First-principles data

r²SCAN run on HoMo6S8 (R-3) finished: second-order elastic constant C11 = 134 GPa, second-order elastic constant C12 = 55.3 GPa, second-order elastic constant C13 = 72.1 GPa, second-order elastic constant C33 = 254 GPa, second-order elastic constant C44 = 58.2 GPa, second-order elastic constant C14 = 18.7 GPa
r²SCAN run on Ca₂Ni₅Zn₅ (Pmmm) finished: second-order elastic constant C11 = 218 GPa, second-order elastic constant C12 = 84.3 GPa, second-order elastic constant C13 = 68.3 GPa, second-order elastic constant C22 = 171 GPa, second-order elastic constant C23 = 55.5 GPa, second-order elastic constant C33 = 170 GPa
r2SCAN+rVV10 run on C8H18Si2 (P21/c) finished: second-order elastic constant C11 = 15.5 GPa, second-order elastic constant C12 = 5.6 GPa, second-order elastic constant C13 = 7.1 GPa, second-order elastic constant C22 = 14.1 GPa, second-order elastic constant C23 = 4.4 GPa, second-order elastic constant C33 = 14.3 GPa
r2SCAN+rVV10 run on ZnMnCr₄Te₈ (F-43m) finished: second-order elastic constant C11 = 85.8 GPa, second-order elastic constant C12 = 45.9 GPa, second-order elastic constant C44 = 30.6 GPa